Computed values

| crystal | system | functional | remark | result |
|---|---|---|---|---|
| isolated neutral Se–Hf diatomic system | lowest electronic state found, relative to the separate atoms | scalar-relativistic r2SCAN | not checked against measurements | interatomic potential energy U(r) at r = 0.35 Å 8429.1 eV; interatomic potential energy U(r) at r = 0.4 Å 5715.7 eV; interatomic potential energy U(r) at r = 0.45 Å 4015.7 eV; interatomic potential energy U(r) at r = 0.5 Å 2889.6 eV; interatomic potential energy U(r) at r = 0.6 Å 1525.8 eV; interatomic potential energy U(r) at r = 0.7 Å 840.4 eV |
| isolated neutral Y–Tl diatomic system | lowest electronic state found, relative to the separate atoms | scalar-relativistic MP2 | not checked against measurements; lacks spin-orbit coupling, which matters here | interatomic potential energy U(r) at r = 1.8 Å 12.41 eV; interatomic potential energy U(r) at r = 2 Å 5.526 eV; interatomic potential energy U(r) at r = 2.4 Å 0.327 eV; interatomic potential energy U(r) at r = 2.6 Å -0.501 eV |
| isolated neutral Te–Ba diatomic system | lowest electronic state found, relative to the separate atoms | scalar-relativistic PBE0 | not checked against measurements | interatomic potential energy U(r) at r = 1.4 Å 78.65 eV; interatomic potential energy U(r) at r = 1.5 Å 55.67 eV; interatomic potential energy U(r) at r = 1.6 Å 39.19 eV; interatomic potential energy U(r) at r = 1.8 Å 18.84 eV; interatomic potential energy U(r) at r = 2 Å 7.778 eV; interatomic potential energy U(r) at r = 2.2 Å 1.574 eV |
| isolated neutral F–Bi diatomic system | lowest electronic state found, relative to the separate atoms | scalar-relativistic LDA | not checked against measurements | interatomic potential energy U(r) at r = 0.6 Å 651.2 eV; interatomic potential energy U(r) at r = 0.7 Å 380.1 eV; interatomic potential energy U(r) at r = 0.8 Å 231.5 eV |
| isolated neutral Rb–Xe diatomic system | lowest electronic state found, relative to the separate atoms | scalar-relativistic PBE0 | not checked against measurements | interatomic potential energy U(r) at r = 0.3 Å 11556.9 eV; interatomic potential energy U(r) at r = 0.35 Å 7904.5 eV; interatomic potential energy U(r) at r = 0.4 Å 5435.7 eV; interatomic potential energy U(r) at r = 0.45 Å 3870.8 eV; interatomic potential energy U(r) at r = 0.5 Å 2862.2 eV; interatomic potential energy U(r) at r = 0.6 Å 1674.2 eV |
| isolated neutral Cr–Se diatomic system | lowest electronic state found, relative to the separate atoms | scalar-relativistic r2SCAN | not checked against measurements | interatomic potential energy U(r) at r = 0.6 Å 746.0 eV; interatomic potential energy U(r) at r = 0.7 Å 453.0 eV; interatomic potential energy U(r) at r = 0.8 Å 281.5 eV; interatomic potential energy U(r) at r = 0.9 Å 175.2 eV; interatomic potential energy U(r) at r = 1 Å 109.6 eV; interatomic potential energy U(r) at r = 1.1 Å 69.06 eV |
| an isolated pair of neutral C and Nb atoms | lowest electronic state found, relative to the separate atoms | scalar-relativistic CCSD(T) | not checked against measurements | interatomic potential energy U(r) at r = 1.5 Å -4.217 eV |
| isolated neutral Se–In diatomic system | lowest electronic state found, relative to the separate atoms | scalar-relativistic LDA | not checked against measurements | interatomic potential energy U(r) at r = 1.4 Å 28.62 eV; interatomic potential energy U(r) at r = 1.5 Å 17.30 eV; interatomic potential energy U(r) at r = 1.6 Å 9.704 eV; interatomic potential energy U(r) at r = 1.8 Å 1.213 eV; interatomic potential energy U(r) at r = 2 Å -2.387 eV; interatomic potential energy U(r) at r = 2.2 Å -3.655 eV |